Calculated properties

According to HSE06+D3, 3R-indium(II) selenide (uniaxial strain ∥ [1-100]: +1%) has a lattice parameter along the a axis of 4.056 Å, a c lattice constant of 25.61 Å, a mass per unit volume of 5.327 g/cm^3, a mean NN distance of 2.641 Å, a shortest bond length from Se to its first coordination sphere of 2.641 Å and a distance from Se to its farthest first-shell neighbor of 2.647 Å. Experiment gives unstrained InSe (rhombohedral, R3m) a density of 5.53 g/cm³. Experiment gives unstrained InSe (γ-3R, R3m) a = 4, c = 24.946 Å (single crystal).
At the r²SCAN level, CrMnV2 in Fm-3m, #225 shows a mean atomic volume of 12 Å³ per atom.
At the r²SCAN level, Rh8Cu in I4/mmm (at 12 GPa) shows a mean atomic volume of 13 Å³ per atom.
According to HISS, Al4CoCu2 in C2/m, #12 (+1% isotropic strain within the (001) plane) has a mean atomic volume of 13 Å³ per atom.
At the vdW-DF2 level, AlMnPd2 in P4/mmm, #123 (remark: not the ground state) shows an electronic DOS in a window of about ±0.2 eV centered on the Fermi energy of 0.586 states/eV per atom, a Fermi-surface average of vF of 3.207 10⁵ m/s, a spin polarization near the Fermi level of -61.19 % and a largest on-site spin moment of 3.656 μ_B. When AlMnPd2 (cubic, Pm-3m) is measured, the ordered moment is 4.4 μB (for Mn, 4.2 K).
At the GGA-PBEsol level, Au2Ti in I4/mmm, #139 (+0.75% isotropic strain within the (110) plane) shows an electronic DOS in a window of about ±0.2 eV centered on the Fermi energy of 0.616 states/eV per atom, a Fermi-surface average of vF of 2.132 10⁵ m/s, a spin polarization near the Fermi level of 34.06 %, a largest on-site spin moment of 0.223 μ_B and an average of the two in-plane principal stresses (tension taken as positive) of 2.724 GPa.
At the r²SCAN+D3(BJ) level, S4Se2Te2V3W in P3m1, #156 (with the lattice vectors of WMo3S4Se2Te2) shows a magnetic moment per atom of 0.3 μB/atom.
At the HSE level, LiVSe2 in R3m (+1.5% biaxial strain in the (0001) plane) shows a mean atomic volume of 17 Å³ per atom.
According to MACE-MPA-0 (machine-learned potential), BaCaPd2Si2 in P4mm has an elastic tensor component C44 of 20.66 GPa, an isotropic Poisson ratio (VRH) of 0.255, a longitudinal sound velocity vl (polycrystalline) of 3.353 km/s, a vt (polycrystal) of 1.923 km/s and a Debye temperature derived from elastic moduli of 221.9 K.
According to r²SCAN+D3(BJ), S4Se6SiSn4 in P3m1, #156 has a mh* (harmonic average over directions) of 0.587 mₑ.
According to GGA-PBEsol, lanthanum gallium oxide in Imma, #74 has a G_VRH of 71.73 GPa, a polycrystalline Young's modulus (Hill) of 189.8 GPa, an isotropic Poisson ratio (VRH) of 0.323, a longitudinal sound velocity vl (polycrystalline) of 6.139 km/s and a vt (polycrystal) of 3.139 km/s.
At the GGA-PBEsol level, CdCsErTe3 in Cmcm, #63 (+1.5% strain along [001], no Poisson relaxation) shows a magnetic moment per atom of 0.5 μB/atom.
At the OFR2 level, Hf2N3Y in I4/mmm, #139 shows a mean atomic volume of 12 Å³ per atom.
According to HSE, CCo3Ga in Pm-3m, #221 has a lowest q = 0 optical phonon frequency ν_opt (minus sign if imaginary) of 164.9 cm⁻¹.
At the GGA-PBEsol level, CuNbO3 in P21/c shows a lowest photon energy hν with α ≥ 10 μm⁻¹ of 1.531 eV, a power reflection coefficient at 589 nm of 36.32 %, a refractive index at 589 nm of 3.275, a refractive index at 193 nm of 1.910 and a k (193 nm) of 1.473.
At the BEEF-vdW level, CaNiSc2 in P4/mmm, #123 shows a mean atomic volume of 24 Å³ per atom.